Calculated properties

Crystal	System	Functional	Result
first intermediate (IM1) of the aqueous In(OH)₂(H₂O)-PH₂ + HF reaction (In–P cleavage, InP cluster model)	6 further explicit waters, etchant at 1 mol/L, a path on which the metal first binds the new group; at this point: with the bond whole and no new group other than water on the metal	B3LYP-D4/C-PCM	distance between the central In and the leaving P 2.728 Å
second activated complex formed when an aqueous OH⁻ ion cleaves the indium–phosphorus bond of the InP model compound In(OH)₂(H₂O)-PH₂	1 further explicit water, etchant at 1 mol/L, hydrolysis; at this point: H transfer	B3LYP-D4/C-PCM	distance between the central In and the leaving P 4.386 Å; magnitude of the imaginary vibrational frequency 1190 cm^-1